Computed values

amorphous indium zinc oxide with an atomic In:Zn ratio of 5:1, mean spectrum of 8 random O atoms, quenched structure 1, no defects, broadening of 1 eV, energy axis shifted so the ZnO peak matches experiment by r2SCAN with a full core hole (remark: such values missed their lab check; a learned potential made the glass) -> O K-edge XANES onset energy at σ = 0.25 Mb 531.42 eV, centroid energy of the O K-edge absorption spectrum between 528 and 548 eV 538.23 eV, energy of the 1st of 2 peaks in the oxygen K-edge X-ray absorption spectrum 533.1 eV, O K-edge photoabsorption peak location (no. 2 of 2) 537.3 eV
amorphous indium zinc oxide with an atomic In:Zn ratio of 1:5, O atom (neighbours Zn at 1.96 Å (which has 4 O), Zn at 2.01 Å (4 O), Zn at 2.04 Å (4 O), In at 2.17 Å (3 O); 2.91 Å from the defect) at an O vacancy (charge 0; the missing O was bonded to 2 In and 2 Zn; nearest metals In at 1.7 Å, Zn at 1.9 Å, Zn at 2.1 Å, In at 2.9 Å and Zn at 3.2 Å), 1 eV broadening, energies calibrated against the measured ZnO peak by LAK with a full core hole on r2SCAN geometries (remark: such values missed their lab check; a learned potential made the glass; it may ionize in a larger cell) -> O K-edge XANES onset energy at σ = 0.25 Mb 531.45 eV, centroid energy of the O K-edge absorption spectrum between 528 and 548 eV 538.47 eV, energy of the 1st of 3 peaks in the oxygen K-edge X-ray absorption spectrum 534.6 eV, O K-edge photoabsorption peak location (no. 2 of 3) 537.1 eV, oxygen K-edge NEXAFS peak position (3rd peak out of 3) 546.7 eV
a-InGaZnO (In:Ga:Zn = 1:1:2), O atom (neighbours Zn at 1.95 Å (which has 4 O), Zn at 1.99 Å (5 O), Zn at 2.06 Å (5 O), In at 2.16 Å (6 O)), quenched structure 6, no defects, broadening of 1 eV, energy axis shifted so the ZnO peak matches experiment by r2SCAN with a full core hole (remark: such values missed their lab check; a learned potential made the glass) -> O K-edge XANES onset energy at σ = 0.25 Mb 531.88 eV, centroid energy of the O K-edge absorption spectrum between 528 and 548 eV 538.89 eV, energy of the 1st of 4 peaks in the oxygen K-edge X-ray absorption spectrum 533.7 eV, O K-edge photoabsorption peak location (no. 2 of 4) 538.2 eV, oxygen K-edge NEXAFS peak position (3rd peak out of 4) 541.3 eV, photon energy of the 4th of 4 absorption maxima at the oxygen K edge 543.1 eV
amorphous gallium zinc oxide with an atomic Ga:Zn ratio of 1:1, O atom (neighbours Ga at 1.94 Å (which has 4 O), Zn at 2.01 Å (4 O), Zn at 2.04 Å (4 O), Ga at 2.14 Å (4 O); 2.61 Å from the defect) at an O vacancy (charge 0; the missing O was bonded to 3 Ga; nearest metals Ga at 1.6 Å, Ga at 1.7 Å, Ga at 2.4 Å, Zn at 3.0 Å and Zn at 3.4 Å), 1 eV broadening, energies calibrated against the measured ZnO peak by r2SCAN with a full core hole (remark: such values missed their lab check; a learned potential made the glass) -> O K-edge XANES onset energy at σ = 0.25 Mb 532.34 eV, centroid energy of the O K-edge absorption spectrum between 528 and 548 eV 538.69 eV, energy of the 1st of 2 peaks in the oxygen K-edge X-ray absorption spectrum 533.9 eV, O K-edge photoabsorption peak location (no. 2 of 2) 543.1 eV
a-InGaZnO (In:Ga:Zn = 1:3:6), O atom (neighbours Ga at 1.82 Å (which has 4 O), Ga at 1.95 Å (5 O), In at 2.12 Å (6 O)), quenched structure 6, no defects, broadening of 1 eV, energy axis shifted so the ZnO peak matches experiment by r2SCAN with half a core hole (remark: such values missed their lab check; a learned potential made the glass) -> O K-edge XANES onset energy at σ = 0.25 Mb 532.46 eV, centroid energy of the O K-edge absorption spectrum between 528 and 548 eV 539.11 eV, energy of the 1st of 3 peaks in the oxygen K-edge X-ray absorption spectrum 535.1 eV, O K-edge photoabsorption peak location (no. 2 of 3) 539.7 eV, oxygen K-edge NEXAFS peak position (3rd peak out of 3) 543.3 eV
a-InGaZnO (In:Ga:Zn = 1:4:1), O atom (of those within 4 Å) whose 1s level changes most at an O vacancy (charge 0) by r2SCAN with half a core hole (remark: such values missed their lab check; a learned potential made the glass; some sites may ionize in a larger cell; some sites include a lasting rearrangement of the glass) -> photon energy at which the O K-edge absorption cross-section rises to 0.25 Mb (mean of the 3 sites where the absorber is bonded to 1 In, 1 Ga and 1 Zn, 1 eV broadening, calibrated on the experimental ZnO peak) 531.62 eV, O K-edge XAS centroid (528–548 eV, 1 eV broadening, calibrated to the measured ZnO peak, averaged over 32 sites) 538.98 eV, centroid energy E$_{c}$ of the O K-edge X-ray absorption spectrum (integration window 528–548 eV, 1 eV broadening, measured ZnO peak as energy calibrant, smallest value for 32 sites) 538.60 eV, center of gravity of the O K-edge absorption spectrum between 528 and 548 eV (broadened by 1 eV, calibrated against the measured peak of ZnO, highest of 32 sites) 540.02 eV, 1σ width of the distribution of O K-edge spectral centroids over 32 absorbing sites 0.31 eV, mean O K-edge centroid energy for O bonded to 3 Ga (8 sites, 528–548 eV window, 1 eV broadening, calibrated against the experimental ZnO peak) 539.21 eV
amorphous indium gallium oxide with an atomic In:Ga ratio of 1:5, O atom (neighbours Ga at 1.90 Å (which has 4 O), Ga at 1.93 Å (4 O), Ga at 2.12 Å (5 O), In at 2.20 Å (6 O)), quenched structure 7, no defects, broadening of 1 eV, energy axis shifted so the ZnO peak matches experiment by r2SCAN with half a core hole (remark: such values missed their lab check; a learned potential made the glass) -> O K-edge XANES onset energy at σ = 0.25 Mb 533.03 eV, centroid energy of the O K-edge absorption spectrum between 528 and 548 eV 539.16 eV, energy of the 1st of 2 peaks in the oxygen K-edge X-ray absorption spectrum 534.6 eV, O K-edge photoabsorption peak location (no. 2 of 2) 537.5 eV
amorphous gallium zinc oxide with an atomic Ga:Zn ratio of 5:1, O atom (neighbours Ga at 1.84 Å (which has 4 O), Ga at 1.89 Å (4 O), Ga at 1.92 Å (4 O); 2.33 Å from the defect) at an O vacancy (charge +2; the missing O was bonded to 3 Ga; nearest metals Ga at 1.9 Å, Ga at 2.2 Å, Ga at 2.3 Å, Ga at 3.0 Å and Ga at 3.5 Å), 1 eV broadening, energies calibrated against the measured ZnO peak by r2SCAN with half a core hole (remark: such values missed their lab check; a learned potential made the glass) -> O K-edge XANES onset energy at σ = 0.25 Mb 533.24 eV, centroid energy of the O K-edge absorption spectrum between 528 and 548 eV 539.36 eV, energy of the 1st of 2 peaks in the oxygen K-edge X-ray absorption spectrum 535.9 eV, O K-edge photoabsorption peak location (no. 2 of 2) 546.3 eV
amorphous In-Ga oxide (In:Ga = 3:1), O atom (neighbours In at 2.14 Å (which has 5 O), In at 2.21 Å (5 O), In at 2.27 Å (5 O), In at 2.31 Å (6 O)), defect-free, quenched sample 6, 1 eV broadening, energy scale calibrated to ZnO's measured peak by LAK with a full core hole on r2SCAN geometries (remark: such values missed their lab check; a learned potential made the glass) -> O K-edge XANES onset energy at σ = 0.25 Mb 531.17 eV, centroid energy of the O K-edge absorption spectrum between 528 and 548 eV 538.18 eV, energy of the 1st of 2 peaks in the oxygen K-edge X-ray absorption spectrum 532.8 eV, O K-edge photoabsorption peak location (no. 2 of 2) 537.3 eV
amorphous In-Ga oxide (In:Ga = 2:1), O atom (neighbours Ga at 1.91 Å (which has 5 O), In at 2.06 Å (6 O), In at 2.14 Å (6 O)), defect-free, quenched sample 7, 1 eV broadening, energy scale calibrated to ZnO's measured peak by r2SCAN with a full core hole (remark: such values missed their lab check; a learned potential made the glass) -> O K-edge XANES onset energy at σ = 0.25 Mb 531.78 eV, centroid energy of the O K-edge absorption spectrum between 528 and 548 eV 538.45 eV, energy of the 1st of 4 peaks in the oxygen K-edge X-ray absorption spectrum 533.8 eV, O K-edge photoabsorption peak location (no. 2 of 4) 535.7 eV, oxygen K-edge NEXAFS peak position (3rd peak out of 4) 538.6 eV, photon energy of the 4th of 4 absorption maxima at the oxygen K edge 540.2 eV
low-density amorphous InGaZnO$_{4}$ (5.53 g/cm³), O atom (neighbours Ga at 1.84 Å (which has 4 O), Zn at 1.89 Å (4 O), Zn at 1.95 Å (4 O)), quenched structure 8, no defects, broadening of 1 eV, energy axis shifted so the ZnO peak matches experiment by r2SCAN with half a core hole (remark: such values missed their lab check; a learned potential made the glass) -> O K-edge XANES onset energy at σ = 0.25 Mb 532.23 eV, centroid energy of the O K-edge absorption spectrum between 528 and 548 eV 538.84 eV, energy of the absorption maximum in the single-peaked O K-edge spectrum 535.7 eV
a-Ga$_{2}$O$_{3}$, O atom (neighbours Ga at 1.83 Å (which has 4 O), Ga at 1.85 Å (4 O), Ga at 2.01 Å (5 O)), quenched structure 8, no defects, broadening of 1 eV, energy axis shifted so the ZnO peak matches experiment by LAK with a full core hole on r2SCAN geometries (remark: such values missed their lab check; a learned potential made the glass) -> O K-edge XANES onset energy at σ = 0.25 Mb 533.01 eV, centroid energy of the O K-edge absorption spectrum between 528 and 548 eV 538.91 eV, energy of the 1st of 2 peaks in the oxygen K-edge X-ray absorption spectrum 534.8 eV, O K-edge photoabsorption peak location (no. 2 of 2) 538.6 eV
a-InGaZnO (In:Ga:Zn = 3:1:1), O atom (neighbours Ga at 1.85 Å (which has 4 O), In at 2.07 Å (6 O), In at 2.14 Å (6 O)), quenched structure 5, no defects, broadening of 1 eV, energy axis shifted so the ZnO peak matches experiment by r2SCAN with half a core hole (remark: such values missed their lab check; a learned potential made the glass) -> O K-edge XANES onset energy at σ = 0.25 Mb 531.84 eV, centroid energy of the O K-edge absorption spectrum between 528 and 548 eV 538.57 eV, energy of the 1st of 2 peaks in the oxygen K-edge X-ray absorption spectrum 534.8 eV, O K-edge photoabsorption peak location (no. 2 of 2) 538.3 eV
amorphous In-Zn oxide (In:Zn = 2:1), O atom (of a hydroxyl; neighbours Zn at 1.96 Å (which has 4 O), In at 2.30 Å (6 O), In at 2.30 Å (5 O); H at 0.975 Å; 0.98 Å from the defect) at interstitial H (charge +1; as a hydroxyl; nearest metals In at 2.6 Å, Zn at 2.6 Å, In at 2.7 Å, In at 2.7 Å and In at 3.0 Å), 1 eV broadening, energy scale calibrated to ZnO's measured peak by r2SCAN with a full core hole (remark: such values missed their lab check; a learned potential made the glass; includes a lasting rearrangement of the glass) -> O K-edge XANES onset energy at σ = 0.25 Mb 533.32 eV, centroid energy of the O K-edge absorption spectrum between 528 and 548 eV 539.70 eV, energy of the 1st of 4 peaks in the oxygen K-edge X-ray absorption spectrum 536.0 eV, O K-edge photoabsorption peak location (no. 2 of 4) 542.0 eV, oxygen K-edge NEXAFS peak position (3rd peak out of 4) 544.2 eV, photon energy of the 4th of 4 absorption maxima at the oxygen K edge 547.2 eV
a-InGaZnO (In:Ga:Zn = 10:1:1), O atom (of a hydroxyl; neighbours Zn at 2.00 Å (which has 5 O), In at 2.24 Å (6 O), In at 2.32 Å (6 O); H at 0.990 Å; 0.99 Å from the defect) at interstitial H (charge +1; as a hydroxyl; nearest metals Zn at 2.5 Å, In at 2.8 Å, In at 2.9 Å, In at 3.0 Å and In at 3.0 Å), 1 eV broadening, energies calibrated against the measured ZnO peak by r2SCAN with half a core hole (remark: such values missed their lab check; a learned potential made the glass; the structure isn't a minimum in HSE06; includes a lasting rearrangement of the glass) -> O K-edge XANES onset energy at σ = 0.25 Mb 533.28 eV, centroid energy of the O K-edge absorption spectrum between 528 and 548 eV 540.06 eV, energy of the 1st of 2 peaks in the oxygen K-edge X-ray absorption spectrum 535.0 eV, O K-edge photoabsorption peak location (no. 2 of 2) 540.4 eV
amorphous Ga-Zn oxide (Ga:Zn = 1:2), O atom (of a hydroxyl; neighbours Zn at 2.04 Å (which has 4 O), Zn at 2.05 Å (4 O), Zn at 2.12 Å (4 O); H at 0.979 Å; 0.98 Å from the defect) at interstitial H (charge +1; as a hydroxyl; nearest metals Zn at 2.3 Å, Zn at 2.4 Å, Ga at 2.5 Å, Zn at 2.5 Å and Zn at 2.5 Å), 1 eV broadening, energy scale calibrated to ZnO's measured peak by r2SCAN with a full core hole (remark: such values missed their lab check; a learned potential made the glass) -> O K-edge XANES onset energy at σ = 0.25 Mb 533.70 eV, centroid energy of the O K-edge absorption spectrum between 528 and 548 eV 539.27 eV, energy of the 1st of 2 peaks in the oxygen K-edge X-ray absorption spectrum 536.6 eV, O K-edge photoabsorption peak location (no. 2 of 2) 538.8 eV